First-principles data

When the ligand transfer F* + In(CH3)3 → CH3* + InF(CH3)2, which hands CH3 to a top Hf atom (originally bonded to 6 F) on HfF4(100) (1.52 nm² cell) is calculated with r²SCAN+rVV10, the length of the new C-Hf bond in the product is 2.16 Å.
When an O atom (bonded to 3 In and 1 Ga; 3.11 Å from the defect) at interstitial H (charge -1; as a hydroxyl; nearest metals In at 2.5 Å, In at 2.7 Å, In at 2.8 Å, Ga at 2.8 Å and Ga at 2.9 Å) in amorphous In-Ga-Zn oxide (In:Ga:Zn = 10:1:1) is calculated with LAK on r²SCAN geometries (remark: such values missed their lab check; a learned potential made the glass; it may ionize in a larger cell; metals trap two of the electrons, and in HSE06 such forms are almost never as stable as charge +1), the quadrupole coupling C_Q of ¹⁷O is -1.86 MHz.
We ran DFT-r2SCAN on interstitial C atom at the Si-type core of the Frank partial of vacancy character in hexagonal SiC (silicon carbide) in P63mc (4H polytype, Burgers vector 1/4[0001], line along ⟨11-20⟩, fault plane (0001), lowest core structure found, one defect per 12.3 Å of line) (remark: not checked against measurements) and found that its transition level above the bulk valence band (+2/0, at the core) is 0.71 eV, its transition level above the bulk valence band (0/-1, at the core) is 1.52 eV, its transition level above the bulk valence band (+2/+1, in the bulk) is 0.63 eV, its transition level above the bulk valence band (+1/0, in the bulk) is 1.13 eV, its transition level above the bulk valence band (0/-1, in the bulk) is 2.22 eV and its transition level above the bulk valence band (-1/-2, in the bulk) is 2.32 eV.
When an O atom (bonded to 1 In and 3 Zn; to 4 Zn without the defect; 2.73 Å from the defect) at an O vacancy (charge +2; the missing O was bonded to 3 In and 1 Zn; nearest metals In at 2.2 Å, Zn at 2.2 Å, In at 2.5 Å, In at 2.5 Å and Zn at 3.2 Å) in amorphous indium zinc oxide with an atomic In:Zn ratio of 1:2 is calculated with LAK on r²SCAN geometries (remark: such values missed their lab check; a learned potential made the glass; includes a lasting rearrangement of the glass), the quadrupole coupling C_Q of ¹⁷O is 2.54 MHz.
When the reaction IrCp(CO)2* + H* → Ir(CO)2* + CpH* on Ir(211) precovered with 5.5 H per nm² (1.82 nm² cell) is calculated with rev-vdW-DF2 (remark: this method missed its lab check on clean surfaces' barriers; an adsorbate's ring lies on the surface, and has nearly left its metal; the barrier may be too low, as DFT didn't follow the whole path; only an estimate, as no saddle converged), the activation barrier from the separately adsorbed reactants is 1.07 eV.
We ran HSE06-D3(BJ)//r²SCAN+rVV10 on the reaction Mg(CH3)* + F* → Mg vacancy + MgF(CH3)(g) at a top Mg atom (originally bonded to 3 O and 3 F) on fluorinated MgO(111), with 13.1 F per nm² (1.22 nm² cell) (remark: not checked against measurements) and found that its desorption energy of the etch product is 6.09 eV.
We ran r²SCAN + one-dimensional multiphonon theory with HSE06 coupling on Nb on Zr's site in monoclinic ZrO2 in P21/c (net spin 0 μB at charge +1 and 1 μB at charge 0) (remark: from an extrapolated curve; near or past the s-wave limit, so it only shows fast capture; such values missed their lab check badly, and real capture can be far faster) and found that its direct multiphonon capture cross-section at 300 K (electron capture at charge +1) is 2e-13 cm².
We ran r²SCAN+rVV10 on the band of the rock of CH3 bonded to C (mixed with the C-C stretch of CH2 bonded to C and Si; wag of CH2 bonded to C and Si; the lower in wavenumber of 2 such; one mode per cell) at the reacting site before the step O-H* + O-Si(nPr)Cl2* → (O)2Si(nPr)Cl* + HCl (earlier: Si(nPr)Cl3 binds at O-H and loses Cl as HCl) on a-SiO2 terminated by OH at an areal density of 4.1 nm⁻² (1.5 nm² cell) (remark: not checked against measurements; one small patch, and a learned potential made the glass) and found that its infrared intensity (per cell, field normal to the surface) is 0.6 km/mol.
We ran r²SCAN ΔSCF on r²SCAN+rVV10 geometries on a surface Ta atom (bonded to 10 Ta, and to 2 O of the adsorbate; 0.1 Å above the adsorbate-free surface's top heavy atom; one of 2 alike) beside reacted O3 (split into 3 × O (on Ta)) on bare Ta(110) (coverage 0.81 per nm²) (remark: other products may be lower) and found that its core-level Ta 4f7/2 binding energy (from the Fermi level, calibrated to one measured line) is 22.60 eV, its core-level Ta 4f7/2 binding-energy shift (relative to the substrate's own line) is 1.03 eV, its initial-state part of the Ta 4f7/2 shift (relative to the substrate's own line) is 1.09 eV and its final-state (screening) part of the Ta 4f7/2 shift (relative to the substrate's own line) is -0.06 eV.
When an In atom (bonded to 5 O; to 6 O without the defect; 2.62 Å from the defect) at an O vacancy (charge +2; the missing O was bonded to 1 In, 1 Ga and 2 Zn; nearest metals Zn at 2.2 Å, Ga at 2.3 Å, Zn at 2.4 Å, In at 2.6 Å and Zn at 3.4 Å) in amorphous In-Ga-Zn oxide (In:Ga:Zn = 2:1:3) is calculated with DFT-r2SCAN (remark: not checked against measurements; a learned potential made the glass; without the cell's charged background, about 0.2 eV higher per unit of positive charge; with the core hole its sign may differ), the initial-state In 1s binding-energy shift (relative to its element's mean in the defect-free film) is 0.40 eV and the initial-state In 1s binding-energy shift (relative to the same atom without the defect) is 0.27 eV.
We ran rev-vdW-DF2 on an ordered monolayer of the carboxylic acid C11H5F17O2 (R-COOH → RCOO* + ½ H2, R = 1H,1H,2H,2H-perfluorodecyl) on Ti(0001) (clean surface) (3.37 molecules per nm², 1 per cell) (remark: r2SCAN+rVV10's magnetism here may be an artefact; a carboxylate has bent over, and binds through its carbon too; without spin, though the layer may be magnetic) and found that its number of gauche bonds in the tails is 0 per cell, its mean number of bonds to the surface is 9 per molecule, its mean bond length from the molecule's O to the surface's Ti is 2.12 Å and its mean bond length from the molecule's C to the surface's Ti is 2.38 Å.
We ran r²SCAN+rVV10 on the reaction Me* + H* → CH4 (ligand's removal by adsorbed hydrogen; following CH4 → Me* + H*) on Al(111) surface, no adsorbates or surface termination groups (1.10 nm² cell) and found that its zero-point correction to the activation barrier is -0.04 eV and its zero-point correction to the reaction energy (to the separated products) is 0.10 eV.
We ran r²SCAN on HSE06 geometries on Sr on Hf's site next to Sr on Hf's site in HfO2 in Pca21 (charge 0, spin 1, about C1 symmetry, nucleus: Sr with 8 O at 2.31 to 3.09 Å, part of the defect, 3.35 Å from the atom with the most spin) (remark: the electron may be partly the host's own) and found that its quadrupole coupling eQVzz/h of ⁸⁷Sr is -58.1 MHz and its net spin on the atom (in its Voronoi cell) is 0.000 electrons.
When the complex of substitutional Ru_Mo with off-centre F_Mo in cubic Mo (molybdenum) in Im-3m (108-site supercell, 3.75 Å apart, on lattice sites 4.46 Å apart, sharing 2 host neighbours, F beside 5 Mo) is calculated with DFT-r2SCAN, the shortest F-Mo distance is 2.17 Å and the displacement of F off the lattice site is 1.08 Å.
When the exchange reaction SiH2F2(g) + BH3(g) → SiH3F(g) + BH2F(g) is calculated with ωB97X-D3(BJ), the Si-H distance (new bond in the first product) is 1.48 Å, the Si-H Mayer bond order (new bond in the first product) is 0.95, the Hirshfeld charge on the Si in the first product is 0.43 e, the B-F distance (new bond in the second product) is 1.32 Å, the B-F Mayer bond order (new bond in the second product) is 1.21 and the Hirshfeld charge on the B in the second product is 0.26 e.
When a titanium–nitrogen defect pair (TiIn–NO) in cubic indium sesquioxide (charge +2, on the In site with 6 O at 2.13 to 2.23 Å, atom: Ti with 1 N at 1.93 Å and 5 O at 1.98 to 2.06 Å, part of the defect) is calculated with r²SCAN ΔSCF (remark: such values missed their lab check, which had only other elements), the core-level Ti 2p binding-energy shift (relative to Ti on In's site at charge +1) is -0.34 eV, the initial-state part of the Ti 2p shift (relative to Ti on In's site at charge +1) is -0.34 eV and the final-state (screening) part of the Ti 2p shift (relative to Ti on In's site at charge +1) is 0.00 eV.
We ran DFT-HSE06 on B on C's site next to interstitial C in C in Fd-3m (in its lowest form at each charge) and found that its change in formation energy at a hydrostatic volume change of -1.5% (charge 0) is 501 meV, its change in formation energy at a hydrostatic volume change of +1.5% (charge 0) is -491 meV, its change in formation energy at -2% biaxial strain in the (001) plane in the most favourable orientation (charge 0) is 686 meV, its change in formation energy at +2% biaxial strain in the (001) plane in the most favourable orientation (charge 0) is -1466 meV, its change in formation energy at -1% strain under uniaxial stress along [110] in the most favourable orientation (charge 0) is 148 meV and its change in formation energy at +1% strain under uniaxial stress along [110] in the most favourable orientation (charge 0) is -499 meV.
We ran DFT-HSE06 on F on O's site next to a vacancy of O in HfSiO4 in I41/amd (charge 0, spin 1/2, about Cs symmetry, nucleus: Hf with 6 O at 2.09 to 2.26 Å and 1 F at 2.27 Å, 3.05 Å from the atom with the most spin) (remark: this charge is never the stable one) and found that its net spin on the atom (in its Voronoi cell) is 0.172 electrons, its net s spin on the atom (in its PAW sphere) is 0.004 electrons, its net p spin on the atom (in its PAW sphere) is 0.005 electrons and its net d spin on the atom (in its PAW sphere) is 0.116 electrons.
When a Zn atom (bonded to 4 O; 3.15 Å from the defect) at an O vacancy (charge +2; the missing O was bonded to 4 In; nearest metals In at 2.3 Å, In at 2.5 Å, In at 2.7 Å, In at 2.8 Å and Zn at 3.1 Å) in amorphous indium zinc oxide with an atomic In:Zn ratio of 1:1 is calculated with LAK on r²SCAN geometries (remark: such values missed their lab check; a learned potential made the glass; includes a lasting rearrangement of the glass), the quadrupole coupling C_Q of ⁶⁷Zn is 25.9 MHz.
We ran DFT-HSE06 on Ge on Al's site next to Mg on Al's site in wurtzite AlN in P63mc (charge +1, spin 1/2, about Cs symmetry, nucleus: N with 4 Al at 1.88 to 1.90 Å, 2.9 Å from the atom with the most spin) and found that its isotropic ¹⁴N hyperfine coupling a is 2.46 MHz, its axial ¹⁴N hyperfine coupling b (A∥ = a + 2b) is 3.38 MHz, its quadrupole coupling eQVzz/h of ¹⁴N is 0.40 MHz, its field-gradient asymmetry η is 0.08, its net spin on the atom (in its Voronoi cell) is 0.060 electrons and its net s spin on the atom (in its PAW sphere) is 0.002 electrons.
We ran LAK on r²SCAN geometries on a Zn atom (bonded to 3 O; to 4 O without the defect; 3.99 Å from the defect) at an O vacancy (charge +2; the missing O was bonded to 2 Ga and 1 Zn; nearest metals Ga at 1.7 Å, Ga at 2.0 Å, Zn at 2.3 Å, Ga at 2.6 Å and Ga at 2.7 Å) in amorphous gallium zinc oxide with an atomic Ga:Zn ratio of 1:1 (remark: such values missed their lab check; a learned potential made the glass) and found that its quadrupole coupling C_Q of ⁶⁷Zn is 48.2 MHz.
We ran HSE06 on r²SCAN+rVV10 geometries on zinc blende GaN with Li on 12.5% of the cation sites and Ti on 25% of the cation sites (stress-free, one quasi-random Ga30Ti12Li6N48 cell) (remark: not checked against measurements) and found that its energy relative to the wurtzite phase is 95.1 meV per formula unit.
We ran HSE06 (relaxed in HSE06) on H_i in a-In-Ga-Zn-O (In:Ga:Zn = 1:4:1) (174-atom sample no. 6, Fermi level at the conduction band minimum, against ½H2) (remark: a learned potential made the glass; the activation energy is too high, to judge by measurements) and found that its lowest formation energy plus long-range migration barrier (charge +1) is 0.70 eV.
When Al on Ga's site next to B on Ga's site in wurtzite GaN in P63mc (charge +1, Cs symmetry, local vibrational mode: the 9th highest of 10 found about its light atoms, in a phonon gap) is calculated with DFT-r2SCAN (remark: further local modes may be missing), the share of the mode's kinetic energy (on the defect's Al) is 0.47, the share of the mode's kinetic energy (on a nearby Ga, the higher in share of 2 such) is 0.08, the share of the mode's kinetic energy (on an N 1.88 Å from the defect's Al, the higher in share of 2 such) is 0.08, the share of the mode's kinetic energy (on an N 1.88 Å from the defect's Al, the lower in share of 2 such) is 0.07, the share of the mode's kinetic energy (on a nearby Ga, the lower in share of 2 such) is 0.07 and the angle of the motion from the c axis (for the defect's Al) is 89 degrees.